First-principles data

1. periclase (MgO), scandium-on-magnesium substitution next to a nitrogen-on-oxygen substitution, charge 0, C4v symmetry, atom: the defect's N, with 1 Sc and 5 Mg as neighbours: DFT-r2SCAN largest eigenvalue of the on-site force-constant matrix (all other atoms held fixed) 23.7 eV/Å², second-largest eigenvalue of the single-atom Hessian (all other atoms frozen) 16.7 eV/Å², self-force constant along the softest principal axis with the rest of the lattice frozen 16.7 eV/Å²